regular Si-Si bond with added H and OH near the interface of SiO2 on Si(001) (model 3), 1.6 Å on the silicon side of interface no. 1 by HSE06 (remark: one site in one model; a lower structure may be missing; its rebonding leaves an atom further out short of a bond; its depth differs with its charge; not checked against measurements) → binding energy (positive if bound) relative to a free H atom and a free OH radical (charge +1 before and after) 6.03 eV
α-Al2O3, calcium-fluorine pair (CaAl–FO), lowest-energy structure taken separately for each charge by HSE06 (remark: the supercell may bias an open shell's anisotropy; not checked against measurements) → rate of change of the formation energy with equibiaxial tensile strain in (001), charge +1, Fermi level at the top of the valence band -277 meV/%, lowest slope of formation energy vs. tensile strain among defect orientations, uniaxial stress along [100], charge +1, Fermi level at the valence band maximum -148 meV/%, upper limit over orientations of the formation energy vs. tensile strain slope, uniaxial stress along [100], charge +1, Fermi energy at the valence band edge -50 meV/%
gas-phase ligand exchange Rh(EtCp)(cod) + Al(CH3)3 → Rh(CH3)(cod) + Al(EtCp)(CH3)2, cod: 1,5-cyclooctadiene by transition-state theory with Eckart tunneling on ωB97M-V//ωB97X-D3(BJ) (remark: not checked against measurements) → log10(k∞/cm³ molecule⁻¹ s⁻¹) at 100 °C -30.5, log10(k∞/cm³ molecule⁻¹ s⁻¹) at 200 °C -25.8, log10(k∞/cm³ molecule⁻¹ s⁻¹) at 300 °C -23.6, log10(k∞/cm³ molecule⁻¹ s⁻¹) at 400 °C -22.3
0.5 ML O(3-fold hollow)/W(110)-(2×1), surface W atom (bonded to 2 O and 10 W, and to N of the adsorbate; 1.0 Å below the adsorbate-free surface's top heavy atom) beside the adsorbed product of the step Hf(NMe2)4 → Hf(NMe2)3* + NMe2*, surface coverage 0.88 nm⁻² by PBEsol ΔSCF on r2SCAN+rVV10 geometries (remark: its lab check passed, but had no case like this; the product may have lower forms) → binding energy of the W 4f7/2 photoemission line (zero at the Fermi level, calibrated using one measured line) 31.87 eV, W 4f7/2 chemical shift referenced to the substrate's own W 4f7/2 line 0.48 eV
interstitial F in amorphous In-Zn oxide (In:Zn = 1:5) by HISS (remark: a learned potential made the glass; not checked against measurements; a lower hop is often missed; one hop doesn't show how mobile it is) → SD of the lowest hop barrier over sites, F hopping at charge -1 0.47 eV
amorphous Ga-Zn-O with Ga:Zn = 5:1, Ga atom (bonded to 4 O; 3.41 Å from the defect) at an O vacancy holding two H (charge +2; as one H on metal and a hydroxyl; the missing O was bonded to 2 Ga and 1 Zn; nearest metals Ga at 1.8 Å, Ga at 2.1 Å, Zn at 2.5 Å, Ga at 2.9 Å and Ga at 3.1 Å) by r2SCAN (remark: such values missed their lab check; a learned potential made the glass; the sign means little, as η is near 1) → gallium-71 quadrupolar coupling C_Q -23.0 MHz, asymmetry parameter η of the electric field gradient tensor 0.91
gaseous Hthd, name: 2,2,6,6-tetramethyl-3,5-heptanedione (enol) by G0W0@ωB97X-D3(BJ)//ωB97X-D3(BJ) → ionisation energy of occupied level 1, counted from the highest, degenerate levels grouped 8.9 eV, ionisation energy of occupied level 2, counted from the highest, degenerate levels grouped 9.5 eV, ionisation energy of occupied level 3, counted from the highest, degenerate levels grouped 11.9 eV, ionisation energy of occupied level 4, counted from the highest, degenerate levels grouped 12.3 eV, ionisation energy of occupied level 5, counted from the highest, degenerate levels grouped 12.8 eV, ionisation energy of occupied level 6, counted from the highest, degenerate levels grouped 13.2 eV
NH2/H-terminated Si(100)-(2×1) (one of each per dimer, all NH2 on the same side of the dimer row), Ga atom (bonded to 3 C, and to N of the surface) of intact adsorbed GaMe3, surface coverage 0.85 nm⁻² by r2SCAN ΔSCF on r2SCAN+rVV10 geometries (remark: not checked against measurements) → shift in gallium 2p3/2 core-electron binding energy (ΔCEBE) from Ga bonded to 3 C in the free Ga(CH₃)₃ molecule -2.94 eV, ΔEIS(Ga 2p3/2) relative to Ga bonded to 3 C in gaseous GaMe3 -1.41 eV, final-state term of the Ga 2p3/2 CLS (total minus initial-state part) relative to Ga bonded to 3 C in gaseous GaMe3 -1.53 eV
bilayer of α-In2Se3-type Al2Se3 (fourfold side up) on α-In2Se3-type Al2Se3 (fourfold side down) in AbBcA AbCcA stacking, stacking notation starts at the bottom, capitals mark anions by rev-vdW-DF2 (remark: not checked against measurements; sensitive to the choice of valence shells) → ΔE vs. AbBcA BcAaB stacking 79.02 meV per unit cell, interlayer gap Δz between the interfacial atomic planes 3.859 Å
TaN (No. 187), I bound to the N vacancy by r2SCAN+rVV10 on rescaled r2SCAN geometries (remark: not checked against measurements; the small cell strains the interstitial, raising its energy; the small cell strains the trapped impurity, raising its energy) → log₁₀ cv for 50% I trapping at 100 °C (cv in vacancies per host atom) -114.8, log₁₀ cv for 50% I trapping at 400 °C (cv in vacancies per host atom) -63.4, log₁₀ cv for 50% I trapping at 800 °C (cv in vacancies per host atom) -39.6
amorphous mixed oxide of indium, gallium and zinc in the atomic proportions 2:1:3, Zn atom (neighbours O at 1.88, 2.00 and 2.08 Å; H at 1.62 Å; nearest metal In at 2.82 Å; 1.62 Å from the defect) at interstitial H (charge -1; as H on metal; nearest metals Zn at 1.6 Å, In at 1.9 Å, Zn at 2.4 Å, Zn at 2.5 Å and Ga at 2.9 Å) by LAK on r2SCAN geometries (remark: such values missed their lab check; a learned potential made the glass; usually not the lowest form at this charge) → ⁶⁷Zn quadrupolar coupling constant C_Q -28.1 MHz, asymmetry parameter η of the electric field gradient tensor 0.22
rhombohedral LaAlO3 (R-3c), vacancy of La, net spin 2 μB at charge -1 and 1 μB at charge -2 by HSE06 + one-dimensional multiphonon theory (remark: the carrier changes its orbital on the way; from an extrapolated curve; near or past the s-wave limit, so it only shows fast capture; such values missed their lab check badly, and real capture can be far faster) → direct multiphonon hole capture cross-section at 300 K, charge state -2 5.2e-14 cm², direct multiphonon hole capture cross-section at 150 K, charge state -2 7.6e-14 cm², direct multiphonon hole capture cross-section at 450 K, charge state -2 4e-14 cm², hole trapping coefficient at 300 K via direct multiphonon emission, trap charge state -2 prior to capture 3.7e-07 cm³/s, activation energy of the hole capture cross section near 300 K for charge state -2 -0.01 eV
the aqueous cleavage of the Si-Ge bond of SiH2(OH)-GeH3 (a cluster model of SiGe) by HF with H3O⁺, 3 further explicit waters, etchant at 1 mol/L, its parts already together, an alternative to the lowest path found, associative path by LC-ωPBE-D3(BJ)/SMD//B3LYP-D4 (remark: this method missed its lab check; ωB97M-V's barriers for Ge and SiGe are far above those from measured etch rates) → Gibbs free energy barrier at 25 °C (largest rise from the reactants or any preceding minimum) 120.6 kJ mol⁻¹
luzonite Ga0.75Al0.25As, lithium in an interstitial position (Li(i)), alloy with ordered site occupancies by r2SCAN → Bader charge of the Li atom in charge state +1 0.87 e
Cu substituting for Mo at the coincidence interface of tetragonal MoSi2(110) with bcc Ta(110), substituting on the most open Mo site, one solute atom per 1.06 nm², matched at 3:7 surface cells, rotated by 24.7°, Ta strained by 1.4% and -3.1% by r2SCAN (remark: not checked against measurements; an idealized interface, with no sites tried inside the Ta) → E_seg vs. substitutional solute in bulk MoSi2 (E_seg < 0: segregation favored) -1.68 eV
slab of Ge(111) whose top-layer atoms are each capped with one H, etch step (*Ge)SiH(OH)2 + HCl(g) → *GeH + SiHCl(OH)2(g) (HCl breaking the last Si-Ge back bond), simulation box with 1.25 nm² in-plane area by HSE06-D3(BJ)//r2SCAN+rVV10 with a CCSD(T) cluster correction (remark: not checked against measurements) → ΔE_ads prior to reaction (< 0 when bound) -0.30 eV, ΣE(isolated products) − ΣE(isolated reactants) -0.63 eV, adsorbed product complex energy with respect to the isolated reactants -0.91 eV, desorption energy E_des of the volatile product 0.28 eV
gaseous AlMe2(SMe), name: (methanethiolato)dimethylaluminium by binary-encounter-Bethe (BEB) theory on Hartree-Fock orbitals with an ωB97M-V threshold (remark: this method missed its lab check) → maximum total electron-impact ionization cross section 15.7 Å²
(0001)-oriented β-Si3N4 covered by OH and NH species at respective areal densities of 6.0 and 6.0 per nm², etch step (*N)2(*NH)Si(OH) + HF(g) + NH3(g) → (*N)2SiF(OH)···*NH2 + NH3(g) (HF adding across the Si-N back bond (to *NH), with NH3 as the proton's relay), simulation box with 1.50 nm² in-plane area by r2SCAN+rVV10 (remark: not checked against measurements; the surface is metastable, as it has a lower form) → ΣE(isolated products) − ΣE(isolated reactants) 0.32 eV, adsorbed product complex energy with respect to the isolated reactants -0.38 eV, desorption energy E_des of the volatile product 0.69 eV
product complex of the gas-phase silylation Rh(Me-amd)(CO)2 + Si2H6 → Rh(SiH3)(CO)2 + SiH3N(C(CH3)(NCH3))(CH3), singlet; Me-amd: N,N'-dimethylacetamidinate by PBE0-D3(BJ)//ωB97X-D3(BJ) (remark: not checked against measurements) → enthalpy change from the free reactants at 298 K -88.5 kJ mol⁻¹
zinc-blende InP (F-43m), C on P's site next to C on P's site, in its lowest form at each charge by HSE06 (remark: the pair may not be bound) → (-2/+2) level relative to the valence band maximum 0.80 eV, pressure derivative of the (+2/-2) level position above the valence-band maximum -62 meV/GPa, pressure dependence of the (+2/-2) level depth below EC, d(EC − ET)/dP 150 meV/GPa
binding of C2H3O2⁻ to [In(C2H3O2)2(H2O)4]⁺ in water to form [In(C2H3O2)3(H2O)3] and H2O, ligand, in any protonation state: acetate by ωB97M-V/SMD//B3LYP-D4 with 12 explicit outer waters (remark: this method missed its lab check; the method's mean absolute error on like measurements is 2.5 log units) → log₁₀ K_bind (25 °C) 3.1, ΔrG⦵(25 °C) -17.8 kJ mol⁻¹
4H-SiC (No. 186), boron-germanium pair (BC–GeSi), 4H polytype, charge +1, spin 1, on the hexagonal site of Si and the quasi-cubic site of C, about C1 symmetry, nucleus: B with 3 Si at 1.93 to 2.00 Å and 1 Ge at 2.04 Å, part of the defect and with the most spin by r2SCAN on HSE06 geometries (remark: the ground state is unsure) → ¹¹B quadrupolar coupling constant CQ -1.71 MHz, spin density integrated over the atom's Voronoi cell 0.473 electrons
low quartz (SiO2), lead at the silicon position (PbSi), charge -1, spin 1/2, about C1 symmetry, nucleus: O with 1 Si at 1.59 Å and 1 Pb at 2.18 Å, 2.18 Å from the atom with the most spin by DD-PBE0 on HSE06 geometries → isotropic ¹⁷O hyperfine constant A_iso -128 MHz, electron–nuclear dipolar coupling constant T for ¹⁷O (A∥ = A_iso + 2T) -43.5 MHz, ¹⁷O quadrupole coupling constant 4.51 MHz, spin density integrated over the atom's Voronoi cell 0.253 electrons
SiH4 adsorbed on Si-terminated TaSi2(10-12) precovered with 7.9 Br per nm², 1.53 nm² cell by r2SCAN+rVV10//rev-vdW-DF2 (remark: the layer has a lower arrangement that the search missed; may include a further rebuilding of the surface; a rough estimate, and no saddle; the path's top lies elsewhere) → adlayer penetration energy, referenced to the gas-phase molecule 1.28 eV